Q: What does DFT-HSE06 give for Sn₂Mn₄Mg₄SiGe (Imm2)?
A: The density of states N(E) averaged over approximately EF ± 0.4 eV is 0.261 states/eV per atom, the spin polarisation in the vicinity of the Fermi level is -12.36 %, the max. atomic spin moment ms is 4.279 μB and the energy relative to the composition-weighted average of Mg₄Mn₄Si₃Ge and Mg₄Mn₄Sn₃Ge in their I4mm forms is 12.54 meV atom⁻¹.

Q: What does DFT-r2SCAN give for NiSc₂Mg₂ (Fmmm)?
A: The density of states N(E) averaged over approximately EF ± 0.4 eV is 0.598 states/eV per atom.

Task: estimate the DFT-r2SCAN result for ZrTaV2Ge2 (P4mm).
Answer: density of states N(E) averaged over approximately EF ± 0.4 eV 0.452 states/eV per atom and maximum zone-centre vibrational frequency of the computational cell 327.3 cm-1

Q: What does optPBE-vdW give for ReVAs (P4/nmm)?
A: The density of states N(E) averaged over approximately EF ± 0.4 eV is 0.683 states/eV per atom.

Task: estimate the optB88-vdW result for Ca2AlF8 (C2/m).
Answer: density of states N(E) averaged over approximately EF ± 0.4 eV 1.058 states/eV per atom

Task: estimate the DFT-r2SCAN result for InGaNAs (Pmn2₁).
Answer: density of states N(E) averaged over approximately EF ± 0.4 eV 0.021 states/eV per atom and maximum zone-centre vibrational frequency of the computational cell 574.6 cm-1

Task: estimate the DFT-r2SCAN result for InV₅ (Cmmm).
Answer: density of states N(E) averaged over approximately EF ± 0.4 eV 0.860 states/eV per atom

Q: What does DFT-PBEsol give for Rh₂YB₂C (Fmmm)?
A: The density of states N(E) averaged over approximately EF ± 0.4 eV is 0.365 states/eV per atom.

Task: estimate the DFT-PBEsol result for AuPt₅ (P2/m).
Answer: density of states N(E) averaged over approximately EF ± 0.4 eV 1.311 states/eV per atom and maximum zone-centre vibrational frequency of the computational cell 194.1 cm-1

Task: estimate the DFT (LDA) result for GaInMn₆C₂ (Fm3̄m).
Answer: density of states N(E) averaged over approximately EF ± 0.4 eV 1.090 states/eV per atom, spin polarisation in the vicinity of the Fermi level -33.29 % and max. atomic spin moment ms 2.046 μB

Task: estimate the DFT-HSE06 result for LaGe₅ (Immm).
Answer: density of states N(E) averaged over approximately EF ± 0.4 eV 0.340 states/eV per atom

Task: estimate the HSEsol result for In₂CdAg₃Pd₃Pt₃ (Cmm2).
Answer: density of states N(E) averaged over approximately EF ± 0.4 eV 0.219 states/eV per atom

Q: What does DFT-HSE06 give for BiSn₆Au₃Sb₂ (C2/m)?
A: The density of states N(E) averaged over approximately EF ± 0.4 eV is 0.397 states/eV per atom.

Q: What does mBEEF give for Zr2TaRu6Zn3 (Cmmm)?
A: The density of states N(E) averaged over approximately EF ± 0.4 eV is 0.750 states/eV per atom.

Q: What does DFT-r2SCAN give for Lu₈Si₅C (I4̄) (at the lattice parameters of Sc₈Si₅C)?
A: The density of states N(E) averaged over approximately EF ± 0.4 eV is 0.303 states/eV per atom.

Q: What does DFT (LDA) give for In₃Ru₆TaZr₂ (Cmmm)?
A: The density of states N(E) averaged over approximately EF ± 0.4 eV is 0.560 states/eV per atom.

Q: What does rVV10 give for PbMnSeTe (P4mm) (remark: not the ground state)?
A: The density of states N(E) averaged over approximately EF ± 0.4 eV is 0.218 states/eV per atom, the spin polarisation in the vicinity of the Fermi level is -31.35 %, the maximum zone-centre vibrational frequency of the computational cell is 200.4 cm-1 and the max. atomic spin moment ms is 4.353 μB.

Task: estimate the DFT-PBEsol result for PtPd₃Sr₄As₄ (C2).
Answer: density of states N(E) averaged over approximately EF ± 0.4 eV 0.424 states/eV per atom, G_Hill 33.90 GPa, Hill Young's modulus EH 88.96 GPa, maximum zone-centre vibrational frequency of the computational cell 223.1 cm-1, energy relative to the composition-weighted average of SrPtAs and SrPdAs in their I41md forms -1.453 meV atom⁻¹ and isotropic Poisson ratio (VRH) 0.312

Q: What does optB88-vdW give for AgSrGe₃ (Fmm2)?
A: The density of states N(E) averaged over approximately EF ± 0.4 eV is 0.332 states/eV per atom.

Task: estimate the DFT-PBEsol result for BiSc₄Sb₃Se₄ (I4mm).
Answer: density of states N(E) averaged over approximately EF ± 0.4 eV 0.437 states/eV per atom, G_Hill 38.44 GPa, Hill Young's modulus EH 94.87 GPa, maximum zone-centre vibrational frequency of the computational cell 251.4 cm-1, energy relative to the composition-weighted average of ScSbSe and ScBiSe in their P4/nmm forms 2.204 meV atom⁻¹ and isotropic Poisson ratio (VRH) 0.234

Task: estimate the SG4 result for Mn₂VNb (Cmmm).
Answer: density of states N(E) averaged over approximately EF ± 0.4 eV 0.541 states/eV per atom

Q: What does rSCAN give for TlMnTi₂ (P4/mmm)?
A: The density of states N(E) averaged over approximately EF ± 0.4 eV is 0.601 states/eV per atom.

Q: What does DFT-PBEsol give for CuPt₂W (Cmmm)?
A: The density of states N(E) averaged over approximately EF ± 0.4 eV is 0.489 states/eV per atom.

Task: estimate the DFT-r2SCAN result for Hf4TaW3Si4 (I-42m).
Answer: density of states N(E) averaged over approximately EF ± 0.4 eV 0.447 states/eV per atom